Simulation summary

monoclinic calcium metavanadate (C2/m, no. 12), at 300 K / r²SCAN / frequency below which heat is carried (50%) 78 cm-1 / frequency below which heat is carried (90%) 383 cm-1
monoclinic In2 S3 Te1 Zn1 (P2/m, no. 10), at 300 K / r2SCAN+rVV10 / frequency below which heat is carried (50%) 35 cm-1 / frequency below which heat is carried (90%) 74 cm-1
cubic In1 Li1 O8 Rh4 (F$\bar{4}$3m, no. 216), at 600 K / r²SCAN / frequency below which heat is carried (50%) 71 cm-1 / frequency below which heat is carried (90%) 207 cm-1
tetragonal lithium calcium silicate (I$\bar{4}$2m, no. 121), at 600 K / r²SCAN / frequency below which heat is carried (50%) 118 cm-1 / frequency below which heat is carried (90%) 410 cm-1